Computed values

HSE run on BaSrLuSi2O2S4F3 (space group P-4m2) finished: calculated band gap = 4.09 eV
r²SCAN run on As1 La3 Se3(21-31) slab (space group R3c, #161) (remark: may be polar) finished: surface energy = 0.80 J/m2
r²SCAN run on F2 N3 Th1 Y3 (space group R3m, #160) finished: density = 7.15 g/cm³, energy above competing phases = 107 meV/atom, cohesive energy = 6.33 eV/atom, states at Fermi level = 0.17 per eV per atom
r2SCAN+rVV10 run on Sc7 Te10 (space group P21/m, #11) finished: shear modulus = 25 GPa, Young's modulus = 61 GPa
r²SCAN run on Cs1 I3 Li2 (space group Cmcm, #63) finished: volume = 37.0 Å³/atom
r2SCAN+rVV10 run on Cu1 In6 Rh5 (space group P-3m1, #164) finished: volume = 16.3 Å³/atom
r²SCAN run on Al2 Li1 Ni3 (space group P-3m1, #164) finished: volume = 11.4 Å³/atom
r²SCAN run on Pd3Pb3Bi4 (space group Cmcm), (151) surface finished: surface energy = 0.49 J/m2
r²SCAN run on Zr2AlN MAX phase finished: phonon-limited resistivity at 300 K = 24.4 μΩ cm
r²SCAN run on Ba1 Hf6 La2 N9 (space group C2/m, #12) finished: surface energy of the lowest termination of the easiest face = 0.98 J/m²
r²SCAN run on Na1 Np1 O4 (space group C2/m, #12) finished: net magnetic moment = 0.00 μB/atom
HSE run on Ga7 Ir1 O28 Ti8 (space group P1, #1) finished: calculated band gap with spin-orbit coupling = 2.86 eV, density = 4.56 g/cm³, energy above competing phases = 108 meV/atom
r2SCAN+U+rVV10 run on CuSO4 (cupric sulfate) (space group P-1, #2) finished: exfoliation energy = 17.3 meV/Å²
DFT-LDA run on ordered KHf0.75Ti2.25N4 (space group Pm, #6), compare: mixture finished: volume in LDA = 11.18 Å³ per atom, formation energy in LDA = -1.683 eV per atom
r2SCAN+U run on Mn2As2O7 (manganese(II) diarsenate) (space group C2/c, #15) finished: calculated band gap = 2.39 eV
HSE run on Mo1 Nd2 O14 Te4 (space group P-1, #2) (remark: 4f levels left out) finished: calculated least direct gap = 4.68 eV, calculated band gap with spin-orbit coupling = 4.40 eV
r²SCAN run on Nb4MoGe5Sb5 (space group P4/nmm) finished: formation energy = -0.29 eV/atom
HSE run on Hf1 La4 Pd2 Te8 (space group I-4, #82) finished: calculated least direct gap = 1.29 eV
r²SCAN run on Mg3(PO4)2 (space group P21/c), (10-1) surface finished: surface energy = 0.82 J/m2
r2SCANh run on Ag16 Al7 B8 Bi1 Se32 (space group P1, #1) finished: net magnetic moment = 0.00 μB/atom
r²SCAN run on As1 Cu12 S16 Sb3 (space group Amm2, #38) finished: calculated band gap = 0.00 eV
r2SCAN+rVV10 run on As5 In7 Te3 (space group R3m, #160) finished: shear modulus = 23 GPa, Young's modulus = 60 GPa
r2SCAN+U run on Ag8Mn7ThF48 (space group P1) finished: volume = 13.2 Å³/atom
the study of doping limits (r2SCAN+rVV10, against HSE06's band edges) run on HgTe (space group Pnnm) finished: p-type doping limit above the valence-band top = -0.17 eV, n-type doping limit below the conduction-band bottom = -0.11 eV
GGA-PBEsol run on KLa2Te3 (space group P63/mmc), (10-10) surface finished: work function = 2.88 eV
r²SCAN run on Al1 Se3 Si2 Zr3 (space group Pmmn, #59) finished: density = 5.78 g/cm³, energy above competing phases = 27 meV/atom, cohesive energy = 5.32 eV/atom, states at Fermi level = 0.21 per eV per atom
PET-MAD, on structures that it relaxed and DFT didn't run on Co5 Ga4 Ge1(11-20) slab (space group R-3m, #166) (remark: on (11−20), with the saddle 0.30 eV below the gas) finished: barrier to splitting gaseous H2 by a learned potential, which relaxed the structures = 0.00 eV
r²SCAN run on Pd1 Rh1 S2 Se2 (space group Pca21, #29) finished: volume = 18.9 Å³/atom
r²SCAN run on C5 Hf2 Nb4 Ti1 (space group C2/m, #12), neutral carbon vacancy (V_C), C-rich finished: formation energy = 1.97 eV
r²SCAN run on chalcopyrite In0.5Al0.5As (space group I-42d, #122) finished: density = 4.76 g/cm³, energy above competing phases = 2 meV/atom, cohesive energy = 3.44 eV/atom
r²SCAN run on Ir2 La2 O7(100) slab (space group Cmc21, #36) finished: surface energy = 1.09 J/m2
r²SCAN run on double perovskite Sr2TmSbO6 finished: bulk modulus = 152 GPa